{"compound": "an O vacancy with added H and Cl near the interface of SiO2 on Si0.75Ge0.25(001) strained to Si", "system": "0.3 Å into the Si0.75Ge0.25 from interface 1", "method": "HISS", "remark": "one site in one model; shallow levels aren't counted", "defect charge q stable over the whole Si0.75Ge0.25 bandgap [e]": 0.00}
{"compound": "interstitial H in amorphous In-Al-Zn oxide (In:Al:Zn = 3:1:2)", "system": "charge +1, as a hydroxyl whose O is bonded to Zn at 2.09 Å, In at 2.19 Å, In at 2.23 Å, with the next O 1.57 Å from H", "method": "DFT-r2SCAN", "remark": "a learned potential made the glass; this method's wavenumbers just missed their lab check", "harmonic ν(O-H) [cm-1]": 2672, "O–H distance [Å]": 1.019, "net atomic charge of H from Bader analysis [e]": 0.61}